Computed values

compound  symmetry  system  theory  remark  result
PtCa2Ge3  #191  -  DFT-r2SCAN  -  width of the transparency window above the lowest plasmon 0.31 eV; hyperbolic window width ΔE 0.00 eV; chroma C* 6; perceptual lightness L* 73; color coordinate a* -6; b* (yellowness/blueness) 0.00
Tb3As2S  Immm  -  DFT-r2SCAN  4f moments left out  net spin moment 0.00 Bohr magnetons per atom
AlHS2  #31  -  time-dependent LDA  -  main peak position of the TDDFT energy-loss function 18.5 eV
ZnCd2Te3  #44  -  DFT-r2SCAN  -  clamped-ion permittivity ε∞ computed with the r2SCAN functional 7.64
BiMgBaAs  #44  -  r2SCAN+rVV10  -  calculated energy gap 0.00 eV
NaCuO2  Pnma  -  a learned potential, which relaxed it where DFT didn't  -  MLIP equilibrium volume V0 11.22 Å3/atom; energy of formation from structural optimisation using only a machine-learning force field -1.124 eV atom⁻¹; energy above hull after MLIP-only relaxation 16 meV atom⁻¹
LiAg3Br4  Pm-3m  -  DFT-HSE06  -  calculated energy gap 2.15 eV
ThGa2  I41/amd  -  phonons alone in PBEsol, at 300 K  -  electronic mean free path ℓ at room temperature 32.7 nm
BiYTe  #129  -  DFT-PBEsol  -  density ρ 8.18 g/cm^3; density of states at the Fermi level 0.18 per eV per atom
LaCoGe2  Cmcm  -  DFT-PBEsol  -  resistivity ρ at 300 K 27.2 μΩ·cm
TiLi3RbSe4  #215  temperature: 600, doping: 21  a constant relaxation time in r2SCAN with spin-orbit coupling  -  Seebeck coefficient at 600 K and an electron concentration of 10²¹ cm⁻³ in the constant relaxation time approximation -169 μV/K; S (p-type, 10²¹ cm⁻³, 600 K, constant τ) 168 μV/K
As8O11  #1  -  DFT-r2SCAN  -  density ρ 3.89 g/cm^3; energy above the convex hull of competing phases 51 meV atom⁻¹; cohesive energy per atom 4.02 eV atom⁻¹